DFT results

gaseous NH, name: imidogen; CCSD(T)//ωB97X-D3(BJ) (remark: not checked against measurements); vertical electron affinity 0.30 eV; adiabatic electron affinity 0.31 eV; anion vertical detachment energy 0.30 eV
gaseous VI2, name: vanadium diiodide; r2SCAN-D4//ωB97X-D3(BJ) (remark: not checked against measurements; probably a little low, as the bonds to iodine come out too short); vertical electron affinity 1.86 eV; anion vertical detachment energy 2.11 eV
gaseous MoO2I2, name: diiododioxomolybdenum; r2SCAN-D4//ωB97X-D3(BJ) (remark: not checked against measurements; probably a little low, as the bonds to iodine come out too short); vertical electron affinity 2.07 eV; anion vertical detachment energy 2.84 eV
gaseous TiCl3Br, name: bromotrichlorotitanium; CCSD(T)//ωB97X-D3(BJ) (remark: not checked against measurements; a large triples correction); vertical electron affinity 2.25 eV; adiabatic electron affinity 2.75 eV; anion vertical detachment energy 3.14 eV
gaseous B2Cl4, name: diboron tetrachloride; CCSD(T)//ωB97X-D3(BJ) (remark: not checked against measurements); vertical electron affinity 0.19 eV; anion vertical detachment energy 2.22 eV
gaseous ZrOBr, name: bromooxozirconium; CCSD(T)//ωB97X-D3(BJ) (remark: not checked against measurements; spin-contaminated); vertical electron affinity 1.67 eV
gaseous AlI, name: aluminium monoiodide; r2SCAN-D4//ωB97X-D3(BJ) (remark: not checked against measurements); vertical electron affinity 0.48 eV; adiabatic electron affinity 0.64 eV; anion vertical detachment energy 0.68 eV
gaseous HfOI2, name: diiodooxohafnium; ωB97M-V//ωB97X-D3(BJ) (remark: not checked against measurements; probably a little low, as the bonds to iodine come out too short); vertical electron affinity 2.14 eV; anion vertical detachment energy 2.35 eV
gaseous MnI3, name: manganese triiodide; ωB97M-V//ωB97X-D3(BJ) (remark: not checked against measurements; spin-contaminated; probably a little low, as the bonds to iodine come out too short); vertical electron affinity 3.40 eV
gaseous RuF6, name: ruthenium hexafluoride; r2SCAN-D4//ωB97X-D3(BJ) (remark: not checked against measurements); vertical electron affinity 5.66 eV; adiabatic electron affinity 6.12 eV; anion vertical detachment energy 6.14 eV
gaseous BH, name: boron monohydride; B2GP-PLYP-D3(BJ)//ωB97X-D3(BJ) (remark: not checked against measurements); vertical electron affinity 0.13 eV
gaseous InMeI2, name: diiodo(methyl)indium; CCSD(T)//ωB97X-D3(BJ) (remark: not checked against measurements; probably a little low, as the bonds to iodine come out too short); vertical electron affinity 0.37 eV; anion vertical detachment energy 2.52 eV
gaseous Ni(vtms)(CO)2, name: dicarbonyl(vinyltrimethylsilane)nickel; ωB97M-V//ωB97X-D3(BJ) (remark: not checked against measurements); vertical electron affinity 0.13 eV; adiabatic electron affinity 0.38 eV; anion vertical detachment energy 0.71 eV
gaseous SiFCl, name: chlorofluorosilylene; r2SCAN-D4//ωB97X-D3(BJ) (remark: not checked against measurements); vertical electron affinity 0.72 eV; anion vertical detachment energy 1.15 eV
gaseous CoH(CO)3, name: tricarbonylhydridocobalt; ωB97M-V//ωB97X-D3(BJ) (remark: not checked against measurements); vertical electron affinity 0.95 eV
gaseous TiFCl, name: chlorofluorotitanium; r2SCAN-D4//ωB97X-D3(BJ) (remark: not checked against measurements); vertical electron affinity 0.96 eV
gaseous Mo(CO), name: carbonylmolybdenum; ωB97M-V//ωB97X-D3(BJ) (remark: not checked against measurements; spin-contaminated; not a one-electron transition, so may not be a spectrum's first strong band); vertical electron affinity 0.87 eV
gaseous WCp(NO), name: (cyclopentadienyl)(nitrosyl)tungsten; B2GP-PLYP-D3(BJ)//ωB97X-D3(BJ) (remark: not checked against measurements; a ground state's spin is unsure; spin-contaminated); vertical electron affinity 1.35 eV; adiabatic electron affinity 1.53 eV
gaseous CoOCl, name: chlorooxocobalt; PBE0-D3(BJ)//ωB97X-D3(BJ) (remark: not checked against measurements); vertical electron affinity 2.67 eV; adiabatic electron affinity 2.69 eV; anion vertical detachment energy 2.78 eV
gaseous OsO3F2, name: difluorotrioxoosmium; r2SCAN-D4//ωB97X-D3(BJ) (remark: not checked against measurements); vertical electron affinity 3.35 eV; adiabatic electron affinity 3.71 eV
gaseous NiF(dmamp), name: (1-dimethylamino-2-methyl-2-propoxo)fluoronickel; B2GP-PLYP-D3(BJ)//ωB97X-D3(BJ) (remark: not checked against measurements; the double hybrid and the other functionals disagree; spin-contaminated; an electronic state is unsure); vertical electron affinity -0.36 eV
gaseous Ni(NMe2), name: (dimethylamido)nickel; r2SCAN-D4//ωB97X-D3(BJ) (remark: not checked against measurements); vertical electron affinity 0.78 eV
gaseous RuI2(CO), name: carbonyldiiodoruthenium; r2SCAN-D4//ωB97X-D3(BJ) (remark: not checked against measurements; probably a little low, as the bonds to iodine come out too short); vertical electron affinity 2.99 eV; anion vertical detachment energy 3.15 eV
gaseous BiF5, name: bismuth pentafluoride; ωB97M-V//ωB97X-D3(BJ) (remark: not checked against measurements; unsure, as CCSD(T) disagrees); vertical electron affinity 3.79 eV; adiabatic electron affinity 4.72 eV; anion vertical detachment energy 5.49 eV
gaseous GaBrI, name: bromoiodogallium; ωB97M-V//ωB97X-D3(BJ) (remark: not checked against measurements; probably a little low, as the bonds to iodine come out too short); vertical electron affinity 2.48 eV; anion vertical detachment energy 3.58 eV
gaseous PdBr, name: palladium monobromide; PBE0-D3(BJ)//ωB97X-D3(BJ) (remark: not checked against measurements); vertical electron affinity 2.02 eV; adiabatic electron affinity 2.03 eV; anion vertical detachment energy 2.05 eV
gaseous FeI2(CO)2, name: dicarbonyldiiodoiron; PBE0-D3(BJ)//ωB97X-D3(BJ) (remark: not checked against measurements; a ground state's spin is unsure; probably a little low, as the bonds to iodine come out too short); vertical electron affinity 2.35 eV
gaseous S2F10, name: disulfur decafluoride; B2GP-PLYP-D3(BJ)//ωB97X-D3(BJ) (remark: not checked against measurements); vertical electron affinity 1.27 eV; anion vertical detachment energy 4.74 eV
gaseous AlF3, name: aluminium trifluoride; PBE0-D3(BJ)//ωB97X-D3(BJ) (remark: not checked against measurements); vertical electron affinity 0.31 eV; adiabatic electron affinity 1.06 eV; anion vertical detachment energy 2.24 eV
gaseous TiI4, name: titanium tetraiodide; r2SCAN-D4//ωB97X-D3(BJ) (remark: not checked against measurements; probably a little low, as the bonds to iodine come out too short); vertical electron affinity 2.26 eV; anion vertical detachment energy 2.77 eV
gaseous AlF2Br, name: bromodifluoroaluminium; r2SCAN-D4//ωB97X-D3(BJ) (remark: not checked against measurements); vertical electron affinity 0.28 eV; adiabatic electron affinity 1.30 eV; anion vertical detachment energy 2.49 eV
gaseous FeF(CO)4, name: tetracarbonylfluoroiron; ωB97M-V//ωB97X-D3(BJ) (remark: not checked against measurements); vertical electron affinity 1.24 eV